Calculated properties

At the LAK on r²SCAN+rVV10 geometries level, 2H-MoTe$_2$ (P63/mmc) substitutionally doped with niobium to 5.4×10²⁰ cm⁻³ (4.17% of the molybdenum sites) (periodically doped bulk layered solid, neutral dopants, cell held at the pristine r2SCAN+rVV10 size and shape, no spin-orbit interaction) (remark: not checked against measurements; the sampled k-points may miss some valleys) shows a VBM position above E$_F$ in the charged, jellium-compensated undoped cell with the same hole count of 0.121 eV.